Simulation summary

With ωB97M-V//ωB97X-D3(BJ), we obtain for gaseous ZrH2F (name: fluorodihydridozirconium) an E(cation//cation) − E(cation//neutral) of -0.35 eV.

Calculations on Sc on Al's site in wurtzite AlN (P63mc) (with the pure elements as reservoirs) with rev-vdW-DF2 with HSE06 band edges (remark: not checked against measurements) yield a midgap formation energy of 0.20 eV and a favored charge state for the Fermi level at the gap center of 0.00 e.

Calculations on anatase TiO2 with 2 Al for Ti and 1 O vacancy in 8 formula units (lowest arrangement found, (101) film at -2% biaxial strain, space group P-1, the ideal anatase cell's axes, single domain at 0 K and fixed strain) with r²SCAN+rVV10 with PBEsol's Born charges and ε∞ (remark: this method missed its lab check; the anatase cell is partly reconstructed; functionals give different space groups; for one orientation of the dopants) yield a directionally averaged static relative permittivity εr of 18.7, a static relative permittivity along the film normal of 16.7, an εs along a of 15.9, a static dielectric constant along b of 21.1 and a c-axis static κ of 19.0.

With HSE06-D3(BJ)//r²SCAN+rVV10, we obtain for the reaction Al(CH3)3(g) → Al(CH3)2* + CH3* (dissociative adsorption; Al(CH3)2 goes to the As atom and CH3 to the Ga atom) at two bonded surface atoms (bare Ga and bare As) on clean (110) surface of GaAs (lateral cell area of 1.35 nm²) (remark: r2SCAN+rVV10 missed its lab check on barriers) an activation barrier from the adsorbed state of 0.25 eV, a transition-state energy relative to the separated reactants of -1.17 eV and an activation energy for the back reaction of 0.38 eV.

With rev-vdW-DF2, we obtain for the band of the bend of CH bonded to two C (mixed with the C-C stretch of CH bonded to two C; skeletal bend at C bonded to two C and N; the 2nd highest in wavenumber of 9 such; one mode per cell) at the reacting site after the step OH* + aniline → NHPh* + H2O on hydroxylated (-111) surface of monoclinic HfO2 with 2.3 terminal OH/nm² and 2.3 bridging OH/nm² (A_cell = 1.3 nm²) (remark: such values missed their lab check in r2SCAN+rVV10; the product may have lower forms) a harmonic wavenumber of 1435 cm^-1.

With HSE06 on r²SCAN+rVV10 geometries, we obtain for a slab model of the tetragonal Hf0.5Zr0.5O2 (110) surface (P42/nmc, free-standing, 6 cation layers) (orientation given in the axes of a 3.6 × 3.6 × 5.2 Å cell, Hf planes alternating with Zr planes, 1 HCl per surface, in-plane cell area 26 Å²) (remark: not checked against measurements; it may have no barrier to the lower form; only metastable) a γ_surf (mean of both faces, relative to the crystal and free HCl at 0 K) of 0.82 J m-2, a total energy referenced to the bulk monoclinic (P21/c) crystal and isolated HCl molecules at T = 0 K of 349.2 meV per cation and a [E(slab + n HCl) − E(bare slab) − n E(HCl)]/n of -1.618 eV.

Calculations on GaBaGe (P63/mmc) (geometry optimized at the r²SCAN level) with LAK + Boltzmann transport with a constant mean free path (remark: the same calculation in r2SCAN missed its lab check; a component's sign depends on the scattering that is assumed) yield an ordinary Hall coefficient for B ∥ a and ωcτ ≪ 1 at 295 K (RH < 0 for electrons) of -2.24 ×10⁻¹⁰ m³/C, a RH (ordinary, B → 0, B ∥ c, T = 295 K, negative if electron-like) of -3.94 ×10⁻¹⁰ m³/C and a direction-averaged ordinary low-field Hall coefficient RH at 295 K (negative for electrons) of -2.81 ×10⁻¹⁰ m³/C.

With rev-vdW-DF2//r²SCAN+rVV10, we obtain for the reaction BuNH2 → C4H10N* + H* (by N-H scission; BuNH2 = butylamine) on pristine Ru(0001) (slab cell with a surface area of 1.01 nm²) (remark: r2SCAN+rVV10 missed its lab check on barriers) an Ea from the adsorbed state of 1.18 eV and a transition-state energy relative to the separated reactants of -0.43 eV.